First-principles data

| compound | symmetry | system | method | result | experiment |
|---|---|---|---|---|---|
| GeHfO4 | Cmmm | - | HSE06 | calculated min. direct gap 3.392 eV | - |
| P₂Te₂O₇ | C2/m | - | r2SCAN+rVV10 | calculated min. direct gap 1.725 eV | - |
| GaAl₂P₃ | Imm2 | - | B3LYP | calculated min. direct gap 3.273 eV | - |
| Mo₂S₂SeTe | Cm | +2% biaxial strain in the (100) plane | HSE06+D3(BJ) | calculated min. direct gap 1.550 eV; strain energy per atom 11.78 meV atom⁻¹; mean in-plane stress σ_∥ (positive = tensile) 4.935 GPa | - |
| SO₂Cl₂ | Fdd2 | at 6 GPa | HSE06+D3 | calculated min. direct gap 5.939 eV | - |
| BAlAs₂ | Pmm2 | -3% biaxial strain in the (001) plane | SCAN+rVV10 | calculated min. direct gap 0.452 eV | - |
| TiZrSnS6 | Cm | +1.6% biaxial strain in the (001) plane, other dimensions held | optB88-vdW | calculated min. direct gap 0.772 eV | - |
| RbMgN₃O₆ | R3 | on the lattice of CsMgN3O6 | PBEsol | calculated min. direct gap 2.683 eV | - |
| FeGe₂ | P4₂/mnm | - | PBE0 | calculated min. direct gap 1.999 eV | - |
| InAl3P4 | P-4m2 | at 0.5 GPa | PBE0-1/3 | calculated min. direct gap 3.385 eV | - |
| calcite-type ZnCO₃ | - | -3% biaxial strain in the (11-20) plane, other dimensions held | PBE0 | calculated min. direct gap 7.636 eV | - |
| chalcopyrite-type ZnSiP₂ | - | +2% biaxial strain in the (100) plane | PBEsol+D3 | calculated min. direct gap 1.333 eV | unstrained ZnSiP2 (chalcopyrite, I-42d): smallest direct gap = 2.98 eV (A transition, pseudodirect material) |
| BeZn4Te5 | I-4m2 | - | HSE06 | calculated min. direct gap 2.578 eV | - |
| KBaHgSb | F-43m | - | HSE06 | calculated min. direct gap 1.650 eV | - |
| Mg₂Zn₂S₃Se | P3m1 | +2% uniaxial strain along [11-20] | r²SCAN | calculated min. direct gap 2.368 eV | - |
| In₂GaAs₃ | P3m1 | - | PBE0 | calculated min. direct gap 1.005 eV | - |
| AlB2P3 | P3m1 | at 4 GPa | HSE06 | calculated min. direct gap 2.159 eV | - |
| KLiMgSe₂ | I4̄m2 | - | evGW0@r2SCAN | calculated min. direct gap 4.640 eV | - |
| LiCa₂PSe | P4/mmm | -3% biaxial strain in the (001) plane | TASK | calculated min. direct gap 2.796 eV | - |
| CdInAsS | R3m | -1.5% uniaxial strain along [0001] | r2SCAN-L | calculated min. direct gap 0.405 eV | - |
| Sr₂GeO₄ | I4/mmm | +1% biaxial strain in the (001) plane | HSEsol | calculated min. direct gap 4.777 eV | - |
| In₂Al₄P₃Sb₃ | P3m1 | -2% biaxial strain in the (11-20) plane | HSE06 | calculated min. direct gap 0.254 eV; strain energy per atom 9.074 meV atom⁻¹; mean in-plane stress σ_∥ (positive = tensile) -2.778 GPa | - |
| half-Heusler LuNiSb | - | at 12 GPa | vdW-DF | calculated min. direct gap 1.409 eV | - |
| InHCl | I4/mmm | at 2 GPa | HSE06 | calculated min. direct gap 3.366 eV | - |